Computed values

Q: What does PBEsol give for Sc$_{4}$Cu$_{4}$O$_{4}$SSe$_{3}$ (P4mm, No. 99)?
A: The mass density is 5.663 g/cm3, the nearest-neighbor distance averaged over all atoms is 2.243 Å, the unit-cell parameter a is 5.151 Å, the unit-cell parameter c is 8.475 Å and the mean bond length between the Sc site and its 4 nearest neighbours is 2.081 Å.

Q: What does r2SCAN give for GaSbSSe$_{3}$ (P1, No. 1)?
A: The mass density is 4.339 g/cm3, the nearest-neighbor distance averaged over all atoms is 2.366 Å, the unit-cell parameter a is 5.907 Å, the b is 5.998 Å, the unit-cell parameter c is 6.467 Å and the mean bond length between the Sb site and its 4 nearest neighbours is 2.471 Å.

Task: estimate the r2SCAN result for Hf3ZrCN3 (Pm-3m) (-0.8% biaxial strain in the (110) plane).
Answer: mass density 11.98 g/cm3, nearest-neighbor distance averaged over all atoms 2.266 Å, minimum distance from Hf to its nearest neighbors 2.266 Å, longest Hf bond length in the first coordination shell 2.281 Å and out-of-plane strain normal to (110) 0.476 %

Q: What does r2SCAN give for Pd$_{3}$PtAg$_{4}$ (C222, No. 21)?
A: The mass density is 12.25 g/cm3, the nearest-neighbor distance averaged over all atoms is 2.814 Å, the unit-cell parameter a is 5.678 Å, the b is 7.962 Å, the unit-cell parameter c is 5.673 Å and the Pd–neighbour distance averaged over the 12 closest atoms is 2.831 Å.

Task: estimate the r2SCAN result for InGaSb$_{2}$ (P$\bar{4}$m2, No. 115) (3/3 superlattice).
Answer: mass density 5.565 g/cm3, nearest-neighbor distance averaged over all atoms 2.737 Å, unit-cell parameter a 4.490 Å, unit-cell parameter c 19.01 Å, In–neighbour distance averaged over the 4 closest atoms 2.810 Å and Ga–neighbour distance averaged over the 4 closest atoms 2.688 Å

Task: estimate the r2SCAN result for AlGa$_{3}$SbAs$_{3}$ (Pm, No. 6).
Answer: mass density 4.991 g/cm3, nearest-neighbor distance averaged over all atoms 2.477 Å, unit-cell parameter a 6.724 Å, b 4.083 Å, unit-cell parameter c 7.062 Å and ∠(a, c) of the conventional cell 90.01 degrees

Q: What does PBEsol give for Cd$_{2}$HgZnSe$_{4}$ (P$\bar{4}$m2, No. 115)?
A: The mass density is 6.232 g/cm3, the nearest-neighbor distance averaged over all atoms is 2.573 Å, the unit-cell parameter a is 4.222 Å, the unit-cell parameter c is 12.06 Å and the mean bond length between the Se site and its 4 nearest neighbours is 2.596 Å.

Task: estimate the r2SCAN result for Bi$_{3}$SbO$_{2}$S$_{4}$ (Cm, No. 8).
Answer: mass density 6.625 g/cm3, nearest-neighbor distance averaged over all atoms 2.395 Å, unit-cell parameter a 15.27 Å, b 3.919 Å, unit-cell parameter c 7.615 Å and ∠(a, c) of the conventional cell 90.37 degrees

Q: What does r2SCAN give for Zn$_{2}$SbBr (I$\bar{4}$2d, No. 122)?
A: The mass density is 4.855 g/cm3, the nearest-neighbor distance averaged over all atoms is 2.599 Å, the unit-cell parameter a is 6.007 Å, the unit-cell parameter c is 12.60 Å and the mean bond length between the Sb site and its 4 nearest neighbours is 2.550 Å.

Q: What does HSE06 give for MgAg$_{2}$GeSSe$_{3}$ (Cm, No. 8)?
A: The mass density is 4.799 g/cm3, the nearest-neighbor distance averaged over all atoms is 2.398 Å, the unit-cell parameter a is 8.096 Å, the b is 8.197 Å, the unit-cell parameter c is 7.275 Å and the ∠(a, c) of the conventional cell is 123.5 degrees.

Q: What does r2SCAN give for Ca$_{2}$Si$_{3}$ (C2/m, No. 12)?
A: The mass density is 2.358 g/cm3, the nearest-neighbor distance averaged over all atoms is 2.578 Å, the unit-cell parameter a is 6.065 Å, the b is 5.919 Å, the unit-cell parameter c is 6.485 Å and the ∠(a, c) of the conventional cell is 95.87 degrees.

Q: What does r2SCAN give for Mo$_{2}$SiGe$_{3}$ (C2, No. 5)?
A: The mass density is 8.215 g/cm3, the nearest-neighbor distance averaged over all atoms is 2.568 Å, the unit-cell parameter a is 4.743 Å, the b is 8.568 Å, the unit-cell parameter c is 4.957 Å and the ∠(a, c) of the conventional cell is 118.5 degrees.

Task: estimate the r2SCAN result for Ca3LaAl8 (P3m1).
Answer: mass density 3.050 g/cm3, nearest-neighbor distance averaged over all atoms 2.969 Å, unit-cell parameter a 5.709 Å, unit-cell parameter c 9.162 Å and mean bond length between the Ca site and its 16 nearest neighbours 3.361 Å

Task: estimate the PBEsol result for Hg$_{4}$SSe$_{3}$ (P$\bar{4}$m2, No. 115).
Answer: mass density 7.909 g/cm3, nearest-neighbor distance averaged over all atoms 2.623 Å, unit-cell parameter a 4.302 Å, unit-cell parameter c 12.15 Å and mean bond length between the Hg site and its 4 nearest neighbours 2.634 Å

Q: What does r2SCAN give for CSi3 (P2/m)?
A: The mass density is 2.933 g/cm3, the nearest-neighbor distance averaged over all atoms is 1.924 Å, the unit-cell parameter a is 5.624 Å, the b is 3.014 Å, the unit-cell parameter c is 6.433 Å and the ∠(a, c) of the conventional cell is 91.71 degrees.

Q: What does r2SCAN give for MgMoO4 (C2/c)?
A: The mass density is 4.498 g/cm3, the nearest-neighbor distance averaged over all atoms is 1.840 Å, the b is 5.712 Å and the unit-cell parameter c is 4.819 Å.

Q: What does HSE06 give for In$_{3}$Ga$_{2}$AlP$_{2}$As$_{4}$ (P1, No. 1)?
A: The mass density is 4.905 g/cm3, the nearest-neighbor distance averaged over all atoms is 2.459 Å, the unit-cell parameter a is 7.113 Å, the b is 7.114 Å, the unit-cell parameter c is 7.880 Å and the Ga–neighbour distance averaged over the 4 closest atoms is 2.443 Å.

Q: What does rVV10 give for SnTi2Se6 (C2/m)?
A: The mass density is 5.111 g/cm3, the nearest-neighbor distance averaged over all atoms is 2.593 Å, the unit-cell parameter a is 12.56 Å, the b is 3.701 Å, the unit-cell parameter c is 10.66 Å and the ∠(a, c) of the conventional cell is 115.5 degrees.

Q: What does HSE06+D3 give for CaMgAsI (R$\bar{3}$m, No. 166)?
A: The mass density is 3.728 g/cm3, the nearest-neighbor distance averaged over all atoms is 2.870 Å, the unit-cell parameter a is 4.360 Å, the unit-cell parameter c is 43.21 Å and the mean bond length between the As site and its 7 nearest neighbours is 2.840 Å.

Task: estimate the r2SCAN result for Mn2As3P5 (P1).
Answer: mass density 5.156 g/cm3, nearest-neighbor distance averaged over all atoms 2.271 Å, unit-cell parameter a 5.256 Å, b 5.985 Å, unit-cell parameter c 5.993 Å and P–neighbour distance averaged over the 4 closest atoms 2.305 Å

Q: What does rVV10 give for C$_{4}$O$_{6}$ (P2$_{1}$/c, No. 14)?
A: The mass density is 2.147 g/cm3, the nearest-neighbor distance averaged over all atoms is 1.290 Å, the unit-cell parameter a is 4.726 Å, the b is 5.834 Å, the unit-cell parameter c is 9.075 Å and the ∠(a, c) of the conventional cell is 117.1 degrees.

Q: What does r2SCAN give for In$_{3}$AlN$_{3}$As (Cm, No. 8)?
A: The mass density is 6.099 g/cm3, the nearest-neighbor distance averaged over all atoms is 2.073 Å, the unit-cell parameter a is 7.384 Å, the b is 7.232 Å, the unit-cell parameter c is 6.079 Å and the ∠(a, c) of the conventional cell is 125.0 degrees.

Task: estimate the r2SCAN result for Rh$_{8}$PdPt (P4/m, No. 83).
Answer: mass density 13.35 g/cm3, nearest-neighbor distance averaged over all atoms 2.674 Å, unit-cell parameter a 6.044 Å, unit-cell parameter c 3.829 Å and mean bond length between the Rh site and its 12 nearest neighbours 2.703 Å

Task: estimate the HSE06 result for LaAgCdAs$_{2}$ (P3m1, No. 156).
Answer: mass density 6.948 g/cm3, nearest-neighbor distance averaged over all atoms 2.780 Å, unit-cell parameter a 4.433 Å, unit-cell parameter c 7.148 Å and mean bond length between the As site and its 7 nearest neighbours 2.887 Å